First-principles data

Formula; Case; Functional; Remark; Net s spin on the atom (in its PAW sphere) [electrons]; Net p spin on the atom (in its PAW sphere) [electrons]
InGaZnO4 in the amorphous state; "O atom (neighbours Ga at 1.96 Å (which has 3 O), Ga at 2.00 Å (5 O), Zn at 2.04 Å (4 O), In at 2.30 Å (5 O); 2.87 Å from the defect) at an O vacancy (charge +1; the missing O was bonded to 1 In, 2 Ga and 1 Zn; nearest metals Ga at 2.0 Å, In at 2.4 Å, Ga at 2.5 Å, Ga at 2.8 Å and Zn at 2.9 Å)"; DFT (r2SCAN); "a learned potential made the glass; it may ionize in a larger cell; this form is never the stable one in HSE06"; 0.010; 0.046